According to ωB97X-D3(BJ), gaseous MoO2Cl2(py) (name: dichlorodioxo(pyridine)molybdenum) has a largest Cl-Mo-N angle of 168 degrees, a smallest Cl-Mo-O angle of 102 degrees, a largest Cl-Mo-O angle of 122 degrees, a N-Mo-O angle of 84 degrees and a O-Mo-O angle of 110 degrees.